Calculated properties

r2SCAN meta-GGA gives CuGa12Al6 [R-3] an unscreened free-carrier plasma energy ħω_p of 5.43 eV, a lowest plasmon excitation energy of 14.20 eV, a plasmonic figure of merit −ε′/ε″ at 633 nm of 1.1, a fraction of incident sunlight absorbed by an opaque specimen of 18 %, a fraction of daylight transmitted by a 10-nm-thick film of 11 % and a spectral extent of optical hyperbolicity of 0.00 eV.
r2SCAN meta-GGA predicts that CrThSe3 [Pnma, No. 62] has a magnetic moment per atom of 0.80 μB/atom.
r2SCAN+U predicts that Sr8Mg3FeMo4O24 [C2/m, No. 12] has an electron effective mass along [010] of 1.1 m_0, an electron effective mass along the c axis of 1.3 m_0 and an electron effective mass m* parallel to the reciprocal axis a* of 5.8 m_0.
r2SCAN meta-GGA gives Ti3TaRu4 [I4/mmm] a free-carrier plasma frequency of 4.45 eV, a root-mean-square Fermi velocity of 6.25 ×10⁵ m/s, a product of resistivity and mean free path of 15.9 ×10⁻¹⁶ Ω m², a minimum plasma energy ħω_p of 4.42 eV, a highest plasma frequency ω_p in any direction of 4.51 eV and a resistivity–mean free path product along the best axis of 15.9 ×10⁻¹⁶ Ω m².
r2SCAN meta-GGA predicts that NaLi2Cl3 [I4/mmm, No. 139] has an E_hull of 26 meV per atom, an E_coh of 3.41 eV per atom and a ρ of 2.11 g/cm^3.
r2SCAN+rVV10 predicts that Sr3LaTe4 [Cmmm, No. 65] has an average Bader charge of Sr of 1.44 e, an average Bader charge of La of 1.62 e and an average Bader charge of Te of -1.49 e.
r2SCAN meta-GGA predicts that BaPtSbO6 [P312, No. 149] has a V/N of 15.7 Å³/atom.
r2SCAN meta-GGA predicts that RbNpN2 [C2/m, No. 12] has a hole effective density of states (Nv) at 300 K of 1.8e+20 per cm³, an E(VB) − E(VB−1) in the spin channel of the valence-band maximum of 0.35 eV and an absolute energy difference between the majority- and minority-spin VBMs of 0.53 eV.
r2SCAN+U shifted to the HSE06 gap predicts that NiPtF6 [R-3] has a photon energy at which the direct absorption coefficient reaches 1 μm⁻¹ of 4.58 eV, a calculated optical absorption onset relative to E_g of 0.20 eV, a photon energy at which the direct absorption coefficient reaches 10 μm⁻¹ of 4.81 eV, a direct-transition absorption coefficient α(589 nm) of 0.00 per μm and a η_max of an ideal 0.5 μm thick solar cell (direct transitions only) of 0.0 %.
r2SCAN meta-GGA gives ScZrCoRu [P4mm, No. 99] a magnetic moment per atom of 0.10 μB/atom.
r2SCAN meta-GGA gives Ca2GaRuO6 [P21/c, No. 14] a bulk modulus K of 183 GPa.
r2SCAN+rVV10 predicts that Y8PtGe3Te4 [R-3m] has a free-carrier plasma frequency of 1.74 eV, a root-mean-square Fermi velocity of 2.97 ×10⁵ m/s, a product of resistivity and mean free path of 51.4 ×10⁻¹⁶ Ω m², a minimum plasma energy ħω_p of 1.72 eV, a highest plasma frequency ω_p in any direction of 1.77 eV and a resistivity–mean free path product along the best axis of 48.1 ×10⁻¹⁶ Ω m².
r2SCAN meta-GGA gives Cu3Au8Al2 [C2/m, No. 12] a D(E_F) of 0.33 per eV per atom.
r2SCAN meta-GGA predicts that RuRhPt [Pmmn, No. 59] has a L* (CIELAB colour) of 91, a CIE a* of 0.00, a b* value of 2 and a chroma C* of 2.
r2SCAN+rVV10 predicts that PuBrCl [P3m1] has a V/N of 28.4 Å³/atom.
r2SCAN meta-GGA gives YCo2Al8 [Pbam, No. 55] an occupation n_4d per Y atom of 2.3, a mean energy of the filled yttrium 4d states measured from the Fermi level of -2.91 eV, an occupation n_3d per Co atom of 8.1, a mean energy of the filled cobalt 3d states measured from the Fermi level of -2.20 eV, an occupation n_3p per Al atom of 2.2 and a mean energy of the filled aluminum 3p states measured from the Fermi level of -4.11 eV.
r2SCAN+rVV10 shifted to the HSE06 gap gives MoTeSe [P-3m1] a n_o(589 nm) of 5.13 and a refractive index for 589 nm light polarised parallel to the c-axis of 3.86.
r2SCAN meta-GGA predicts that W2MoSi6 [C222] has a bulk modulus K of 233 GPa.
r2SCAN meta-GGA predicts that HoCu2Si2 [I4/mmm, No. 139] has a free-carrier plasma frequency of 5.01 eV, a root-mean-square Fermi velocity of 7.95 ×10⁵ m/s, a product of resistivity and mean free path of 16.2 ×10⁻¹⁶ Ω m², a minimum plasma energy ħω_p of 4.90 eV, a highest plasma frequency ω_p in any direction of 5.07 eV and a resistivity–mean free path product along the best axis of 14.6 ×10⁻¹⁶ Ω m².
r2SCAN meta-GGA predicts that Pd3Te4 [C2/m, No. 12] has a reflectance (λ = 450 nm) of 61 %, a reflectance (λ = 550 nm) of 69 %, a reflectance (λ = 633 nm) of 72 % and a reflectance (λ = 650 nm) of 72 %.
r2SCAN meta-GGA gives Rb3InSi5O12(OH)2 [Cc, No. 9] a G of 28.6 GPa, a tensile modulus of 71.5 GPa, a Poisson's ratio of 0.25, a ρ of 3.43 g/cm^3, a K of 44.7 GPa and a universal anisotropy index A^U of 1.3.
r2SCAN meta-GGA predicts that HfTiPd2Cu2In2 [P-4m2, No. 115] has a PDOS(E_F) of hafnium 5d orbitals per eV per atom of Hf of 0.79, a PDOS(E_F) of titanium 3d orbitals per eV per atom of Ti of 1.22, a PDOS(E_F) of palladium 4d orbitals per eV per atom of Pd of 0.16, a PDOS(E_F) of copper 3d orbitals per eV per atom of Cu of 0.14, a PDOS(E_F) of indium 5s orbitals per eV per atom of In of 0.014 and a PDOS(E_F) of indium 5p orbitals per eV per atom of In of 0.23.
r2SCAN+rVV10 gives BaCu2Te2 [Fddd, No. 70] a V/N of 26.8 Å³/atom.
r2SCAN meta-GGA gives Sc4Mg3Ag2 [C2/m, No. 12] a free-carrier plasma frequency of 2.22 eV, a root-mean-square Fermi velocity of 2.46 ×10⁵ m/s, a product of resistivity and mean free path of 26.7 ×10⁻¹⁶ Ω m², a minimum plasma energy ħω_p of 1.73 eV, a highest plasma frequency ω_p in any direction of 2.51 eV and a resistivity–mean free path product along the best axis of 20.4 ×10⁻¹⁶ Ω m².